Simulation summary

At the r2SCAN+rVV10//rev-vdW-DF2 level, solid Ir(C6H10)(C5H5) (C6H10 has SMILES C=C(C)C(=C)C) (molecular crystal, space group P21/c, 4 formula units per primitive cell, hypothetical packing copied from the Co analogue) (remark: the same calculation in rev-vdW-DF2 missed its lab check on differences between like compounds; melting and decomposition are ignored) shows a common logarithm of the equilibrium vapor pressure in Pa at 25 °C of -0.5, a common logarithm of the equilibrium vapor pressure in Pa at 75 °C of 1.8, a common logarithm of the equilibrium vapor pressure in Pa at 125 °C of 3.5 and a T_subl at p_sat = 1 Torr of 357 K.
According to PBE0-D4//rev-vdW-DF2, solid Cu2(C9H19N2O)2 (C9H19N2O has SMILES CCOC(=NC(C)C)[N-]C(C)C) (molecular crystal, space group P21/c, Z = 2 in the primitive cell) (remark: the same calculation in rev-vdW-DF2 missed its lab check on differences between like compounds; melting and decomposition are ignored; this method overstates metal-organics' vapor pressures, on average over tenfold; a very soft mode may overstate the entropy and pressure) has a common logarithm of the equilibrium vapor pressure in Pa at 25 °C of -2.0, a common logarithm of the equilibrium vapor pressure in Pa at 100 °C of 2.6, a common logarithm of the equilibrium vapor pressure in Pa at 150 °C of 4.7, a common logarithm of the equilibrium vapor pressure in Pa at 200 °C of 6.3 and a T_subl at p_sat = 1 Torr of 364 K.